Computed values

Calculations on Ag4CuAuBi2Te8 in I-4m2 with r²SCAN yield a near-Fermi-level density of states (DOS, window half-width ≈ 0.4 eV) of 0.575 states/eV per atom.
Calculations on BiAsSe in Pnma with LDA yield a near-Fermi-level density of states (DOS, window half-width ≈ 0.4 eV) of 0.124 states/eV per atom.
With PBEsol, we obtain for Pd6MnNiS8 in P2/m (uniaxial strain ε = +1% along [100]) a near-Fermi-level density of states (DOS, window half-width ≈ 0.4 eV) of 0.296 states/eV per atom, a spin polarization P close to the Fermi level of -32.99 %, a highest spin moment of any atom of 3.526 Bohr magnetons, an energy relative to the unstrained structure of 0.415 meV atom⁻¹ and a σ (uniaxial, tension positive) of 0.824 GPa.
With HSE06, we obtain for Fe5Ni6Si in C2/m a near-Fermi-level density of states (DOS, window half-width ≈ 0.4 eV) of 0.274 states/eV per atom, a spin polarization P close to the Fermi level of -22.96 % and a highest spin moment of any atom of 3.355 Bohr magnetons.
With MS-B86bl, we obtain for Sb4S3 in R-3m (ε_biax = -1% in the (0001) plane) a near-Fermi-level density of states (DOS, window half-width ≈ 0.4 eV) of 0.116 states/eV per atom.
With HSE06, we obtain for Rh10SnGe5 in Pm (biaxially strained by +3% in the (001) plane, cell otherwise fixed) a near-Fermi-level density of states (DOS, window half-width ≈ 0.4 eV) of 0.399 states/eV per atom.
Calculations on MnPd2Pt9 in P4/mmm (with the lattice vectors of MnCo2Pt9) with r²SCAN yield a near-Fermi-level density of states (DOS, window half-width ≈ 0.4 eV) of 1.113 states/eV per atom, a spin polarization P close to the Fermi level of 9.49 %, a modulus of rigidity (Hill average) of 82.94 GPa, a polycrystalline Young's modulus (Hill) of 226.7 GPa, an elastic stiffness constant C11 of 354.3 GPa and an elastic stiffness constant C12 of 254.3 GPa.
With N12, we obtain for CdSn3O4 in P4mm (with the lattice vectors of MgSn3O4) a near-Fermi-level density of states (DOS, window half-width ≈ 0.4 eV) of 0.145 states/eV per atom.
Calculations on Si7C5Ge2 in R3m (pressure: 2 GPa) with r²SCAN yield a near-Fermi-level density of states (DOS, window half-width ≈ 0.4 eV) of 0.159 states/eV per atom.
With HSE06, we obtain for MgAgHg2Te4 in Ama2 a near-Fermi-level density of states (DOS, window half-width ≈ 0.4 eV) of 0.417 states/eV per atom.
Calculations on CrAl3 in I4/mmm with r²SCAN yield a near-Fermi-level density of states (DOS, window half-width ≈ 0.4 eV) of 0.293 states/eV per atom, a highest spin moment of any atom of 2.876 Bohr magnetons and an orbital contribution to the magnetic moment of the most magnetic element of -0.012 Bohr magnetons.
With rev-vdW-DF2, we obtain for NbB in Pnma a near-Fermi-level density of states (DOS, window half-width ≈ 0.4 eV) of 0.234 states/eV per atom.
Calculations on Ge7Si2C3 in P3m1 with OFR2 yield a near-Fermi-level density of states (DOS, window half-width ≈ 0.4 eV) of 0.159 states/eV per atom.
Calculations on Co6Al5Ga3 in Pm (ordered Pm structure with 58% unlike-atom pairs) with LDA yield a near-Fermi-level density of states (DOS, window half-width ≈ 0.4 eV) of 0.704 states/eV per atom.
Calculations on TaNbIr10 in C2/m with HISS yield a near-Fermi-level density of states (DOS, window half-width ≈ 0.4 eV) of 0.397 states/eV per atom.
With PBEsol, we obtain for AgInSe2 in Imma a near-Fermi-level density of states (DOS, window half-width ≈ 0.4 eV) of 0.292 states/eV per atom and a ΔE relative to the R-3m configuration of 10.83 meV atom⁻¹.
Calculations on Pd2TeSe3 in Pc (ε_biax = -1.5% in the (010) plane) with EV93 yield a near-Fermi-level density of states (DOS, window half-width ≈ 0.4 eV) of 0.581 states/eV per atom.
With HSE06, we obtain for Mn3Fe9NiPt2 in Cm a near-Fermi-level density of states (DOS, window half-width ≈ 0.4 eV) of 0.417 states/eV per atom, a spin polarization P close to the Fermi level of -47.46 % and a highest spin moment of any atom of 3.620 Bohr magnetons.
With PBEsol+SOC, we obtain for MnWB in P4/mbm (with the lattice vectors of MoWB) a near-Fermi-level density of states (DOS, window half-width ≈ 0.4 eV) of 0.765 states/eV per atom, a highest spin moment of any atom of 1.665 Bohr magnetons and a largest magnitude of the atomic orbital moment μL of 0.054 Bohr magnetons.
Calculations on Pb5Si10C in P3m1 with HSEsol yield a near-Fermi-level density of states (DOS, window half-width ≈ 0.4 eV) of 0.163 states/eV per atom.
With r²SCAN, we obtain for In8N4P2SbAs in Cm a near-Fermi-level density of states (DOS, window half-width ≈ 0.4 eV) of 0.113 states/eV per atom.
With SG4, we obtain for WCu6Al5 in Cmmm a near-Fermi-level density of states (DOS, window half-width ≈ 0.4 eV) of 0.390 states/eV per atom.
With r²SCAN, we obtain for Cu3AgAl3 in P1 (ordered P1 structure with 50% unlike-atom pairs) a near-Fermi-level density of states (DOS, window half-width ≈ 0.4 eV) of 0.266 states/eV per atom.
Calculations on Ti4Ru2NiAl9 in P4mm with revTPSS yield a near-Fermi-level density of states (DOS, window half-width ≈ 0.4 eV) of 0.689 states/eV per atom.